With r²SCAN, we obtain for host Si-O bond close to the interface of an amorphous La2O3 film on amorphous SiO2 (2.7 Å into the amorphous SiO2 from interface 1, total charge 0, reaction: Si-O + HCl → Si-Cl + H-O) (remark: one path at one site in one model; not checked against measurements) a relative energy of the initial state (zero: separated neutral site and HCl gas molecule) of -0.20 eV, an apparent activation energy relative to the separated neutral site and gas-phase HCl of 2.76 eV and an E_FS relative to neutral site + HCl(g) of -0.72 eV.